DFT results

When Ni4Cu4Ru [I4/mmm] is calculated with LDA (VWN), the N(E) within ~0.4 eV of E_F is 1.216 states/eV per atom, the spin polarization around the Fermi energy is -28.81 % and the max. atomic spin moment m_s is 1.056 μ_B.
When a neutral Rh(La) center in AuRh3La2 [R-3m] (cell size N_atoms = 24) is calculated with HSE06, the N(E) within ~0.4 eV of E_F is 0.511 states/eV per atom.
When Sc substituting for Zr in Zr2Zn3Al3 [Pmmm] (1 in 8) is calculated with HSE06, the N(E) within ~0.4 eV of E_F is 0.238 states/eV per atom.
We ran HSEsol on a Ga(Si) center in Al5Si [P31m] (site fraction 1/12) and found that its N(E) within ~0.4 eV of E_F is 0.381 states/eV per atom.
We ran HSE12 on an As(Ge) center (9-fold site) in Rh6SmGe4 [P-6m2] (site fraction 1/12) (remark: doubtful: the run may have ended in a false, metastable or unconverged electronic or spin state) and found that its N(E) within ~0.4 eV of E_F is 0.243 states/eV per atom and its spin polarization around the Fermi energy is 1.17 %.
When a neutral V(Ti) center in NiTi3Zr3Sb2 [P31m] (cell size N_atoms = 27) is calculated with r2SCAN, the N(E) within ~0.4 eV of E_F is 0.897 states/eV per atom.
When a neutral V(La) center in Ga3InAg4La2 [P-4m2] (cell size N_atoms = 30) is calculated with HISS, the N(E) within ~0.4 eV of E_F is 0.436 states/eV per atom.
We ran r2SCAN on Sn3CuAu2 [P312] and found that its N(E) within ~0.4 eV of E_F is 0.359 states/eV per atom.
When AlZnNb4C2 [P-6m2] is calculated with LDA, the N(E) within ~0.4 eV of E_F is 0.445 states/eV per atom.
We ran HSE06 on B2 CoAl [Pm-3m] and found that its N(E) within ~0.4 eV of E_F is 0.246 states/eV per atom.
When AuFe4Ti [F-43m] is calculated with PBEsol (remark: doubtful), the N(E) within ~0.4 eV of E_F is 0.993 states/eV per atom, the spin polarization around the Fermi energy is -21.09 % and the max. atomic spin moment m_s is 1.784 μ_B.
We ran PBEsol on Tl3Ti2Ta3 [Amm2] and found that its N(E) within ~0.4 eV of E_F is 0.769 states/eV per atom.
We ran PBEsol on Cu2AgPt9 [P4/mmm] and found that its N(E) within ~0.4 eV of E_F is 0.851 states/eV per atom.
When a neutral Y(Cu) center (12-fold site) in Al2Cu3Y [Cmmm] (cell size N_atoms = 36) is calculated with PBEsol, the N(E) within ~0.4 eV of E_F is 0.396 states/eV per atom.
When a neutral Al vacancy in LaTi2AlO6 [Pmc21] (40-atom cell) is calculated with LDA, the N(E) within ~0.4 eV of E_F is 0.423 states/eV per atom.
We ran PBEsol on Ag substituting for Mo in Mo3Al2C [P4132] (1 in 12) and found that its N(E) within ~0.4 eV of E_F is 0.598 states/eV per atom.
When a neutral Nb-on-W antisite in Nb2WSi3C6 [P3m1] (48-atom cell) is calculated with r2SCAN, the N(E) within ~0.4 eV of E_F is 0.239 states/eV per atom.
When Ag15Pt19Zn2 [Cm] (intermediate pair) is calculated with r2SCAN+SOC, the N(E) within ~0.4 eV of E_F is 0.646 states/eV per atom.
When a neutral V(Au) center in GaZnAuTi [Pmmm] (cell size N_atoms = 32) is calculated with BEEF-vdW, the N(E) within ~0.4 eV of E_F is 0.675 states/eV per atom.
When Zn3Tb [Pnma] is calculated with EV93, the N(E) within ~0.4 eV of E_F is 1.273 states/eV per atom, the spin polarization around the Fermi energy is -65.37 % and the max. atomic spin moment m_s is 5.794 μ_B.
We ran r2SCAN+SOC on a Ni(Fe) center in Heusler Co2FeGe (doped with 25% nickel) and found that its N(E) within ~0.4 eV of E_F is 0.419 states/eV per atom, its total magnetization of the cell is 21.54 μ_B, its max. atomic spin moment m_s is 3.094 μ_B and its max. abs. orbital moment on a single atom is 0.060 μ_B.
When a neutral V(W) center (site 2 of 2) in W3NbS6Se2 [P-6m2] (cell size N_atoms = 36) is calculated with r2SCAN+rVV10, the N(E) within ~0.4 eV of E_F is 0.264 states/eV per atom.
When a Pb(Ge) center in CoSnGe [F-43m] (site fraction 1/8) is calculated with HSE06, the N(E) within ~0.4 eV of E_F is 0.398 states/eV per atom.
We ran AM05 on TiHf19N8 [P1] and found that its N(E) within ~0.4 eV of E_F is 0.591 states/eV per atom.
When a neutral Al-on-Mg antisite in MgNi2Al [Fm-3m] (32-atom cell) is calculated with r2SCAN, the N(E) within ~0.4 eV of E_F is 0.536 states/eV per atom.
We ran r2SCAN on Pt3La3Ge [P-1] and found that its N(E) within ~0.4 eV of E_F is 0.711 states/eV per atom.
We ran vdW-DF2 on HfTa2NbC4 [Pmm2] and found that its N(E) within ~0.4 eV of E_F is 0.321 states/eV per atom.
We ran HSE06 on a 2D slab of TiNb2Se6 and found that its N(E) within ~0.4 eV of E_F is 0.442 states/eV per atom.
When a neutral Te(In) center in InNi2Te [Pbcm] (cell size N_atoms = 32) is calculated with r2SCAN, the N(E) within ~0.4 eV of E_F is 0.538 states/eV per atom.
We ran PBEsol on Co7InMn4Si4 [Amm2] (intermediate pair) and found that its N(E) within ~0.4 eV of E_F is 0.438 states/eV per atom, its spin polarization around the Fermi energy is 15.98 %, its total magnetization of the cell is 40 μ_B and its max. atomic spin moment m_s is 3.051 μ_B.
When Ga5Co4Rh [P4/mmm] is calculated with SOGGA, the N(E) within ~0.4 eV of E_F is 0.540 states/eV per atom, the spin polarization around the Fermi energy is 8.17 % and the max. atomic spin moment m_s is 0.232 μ_B.
When a neutral V(Zn) center (site 1 of 4) in Zn8Ti3Zr [P3m1] (cell size N_atoms = 36) is calculated with r2SCAN+D3(BJ)-ATM, the N(E) within ~0.4 eV of E_F is 0.466 states/eV per atom, the spin polarization around the Fermi energy is -4.16 %, the total magnetization of the cell is 16.62 μ_B and the max. atomic spin moment m_s is 1.390 μ_B.